1. the reaction SiH3N(CH3)2* → SiH2N(CH3)2* + H* on Si-terminated tetragonal WSi2(112) precovered with 8.0 Cl per nm², 1.24 nm² cell: r2SCAN+rVV10//rev-vdW-DF2 (remark: the same calculation in rev-vdW-DF2 missed its lab check on clean surfaces' barriers; the surface itself rearranges; the layer has a lower arrangement that the search missed; may include a further rebuilding of the surface) E_TS − E_IS, with the adsorbed reactant as initial state 1.58 eV
2. SiGe (F-43m) with O on 6.25% of the Si sites (1.5×10²¹ cm⁻³), ordered alloy, periodic array of neutral dopants, at the undoped r2SCAN lattice, site symmetry mm2, no spin-orbit coupling: HSE06 on r2SCAN geometries (remark: not checked against measurements) calculated host E_g without dopants 1.091 eV
3. reaction of adsorbed H2O with adsorbed O to form 2 adsorbed OH on aluminum-terminated Ni2Al3(10-11): optB88-vdW//rev-vdW-DF2 (remark: not checked against measurements) energy change of the surface reaction, each species adsorbed on its own -0.79 eV
4. HfSiO4 [I41/amd], Sn on Hf's site, charge -1, spin 1/2, about D2d symmetry, nucleus: O with 1 Si at 1.61 Å, 1 Hf at 2.17 Å and 1 Sn at 2.20 Å, 2.2 Å from the atom with the most spin, mean of 4 alike: r2SCAN on HSE06 geometries (remark: this charge is never the stable one) ¹⁷O quadrupole coupling constant 3.04 MHz, atomic spin population (Voronoi partitioning) 0.071 electrons
5. reaction Ir(EtCp)(cod)* → Ir(cyclo[CCH2CH2CHCHCH2CH2CH])(EtCp)* + H* on Ir(211) precovered with 7.7 CO per nm², 1.82 nm² cell, cod: 1,5-cyclooctadiene: r2SCAN+rVV10//rev-vdW-DF2 (remark: the same calculation in rev-vdW-DF2 missed its lab check on clean surfaces' barriers; the barrier may be too high, as the path starts above the reactants' lowest state) E_TS − E_IS, with the adsorbed reactant as initial state 1.67 eV
6. interstitial H near the interface of amorphous SiO2 on monolayer MoS2, 0.4 Å into the monolayer MoS2 from interface 2, bonded to 1 O at charge +1, bonded to 1 S at charge -1, Fermi level at the VBM of monolayer MoS2, against H2 molecules: HISS (remark: one site in one model; not converged with the cell's size; not checked against measurements) ΔE_f, charge state -1 3.32 eV
7. Si0.5Ge0.5(100)(2×1) with two H per dimer (one on each atom), etch step (*Ge)(*Si)GeF2 + HF(g) → (*Ge)GeF3 + *SiH (HF breaking the Ge-Si back bond; once the site has reacted with 1 HF), at the Ge that starts bonded to F at 1.75, F at 1.77, Si at 2.39 and Ge at 2.43 Å, whose 2.39 Å bond breaks, 1.22 nm² cell: r2SCAN+rVV10 (remark: one random arrangement of the alloy) newly formed Ge–F bond distance in the product state 1.73 Å, newly formed Si–H bond distance in the product state 1.49 Å
8. ZrSi2 [No. 63], Co-for-Zr substitution: r2SCAN net Bader charge of cobalt -0.63 e, Co magnetic moment 0 μ_B, defect relaxation volume -6.1 Å3, shortest Co-Si interatomic distance 2.17 Å